Formula; Space group; Case; Theory; Remark; Hf-177 isotropic HFCC [MHz]; ¹⁷⁷Hf anisotropic hyperfine parameter b (A∥ = a + 2b) [MHz]
hafnium oxide (HfO2); No. 29; Y_Hf–F_O complex, charge -1, spin 1/2, on the O site with 3 Hf at a mean 2.10 Å, about C1 symmetry, nucleus: Hf with 6 O at 2.07 to 2.40 Å and 1 F at 2.16 Å, with the most spin; DD-PBE0 on HSE06 geometries; "hardly checked against measurements for such a metal; this charge is never the stable one; the electron may be partly the host's own; the orbital term is left out, and may be large; the isotropic part lacks core polarization"; 0.94; 7.27